Calculated properties

crystal	symmetry	functional	result
La2MgPd	P4/mmm	DFT-r2SCAN	ΔEf -0.43 eV atom⁻¹
ZnPtO3	R-3	DFT-r2SCAN	cell volume per atom 10.8 A^3/atom
molybdomenite (PbSeO₃)	-	r2SCAN+rVV10	magnetic moment 0.00 μB per atom
Sr3WO6	P43	r2SCAN+U	ΔEf -2.98 eV atom⁻¹